At the DFT-PBEsol level, the band of the skeletal bend at C bonded to Mo and O (mixed with the skeletal bend at Mo bonded to five C and O; the highest in wavenumber of 4 such; one mode per cell) at the reacting site after the step Mo(CO)6 → Mo(CO)5* + CO on hydroxylated (101) face of α-cristobalite SiO2 with 4.9 OH nm⁻² present as single silanols (1.6 nm² cell) (remark: not checked against measurements; the product may have lower forms) shows an infrared intensity (per cell, field normal to the surface) of 6.8 km/mol.